First-principles data

tetragonal Ti-Co-Cu-Ni compound Ti2Co8CuNi in P-4m2, tetragonal; DFT-PBEsol; average volume per atom: 11 Å³/atom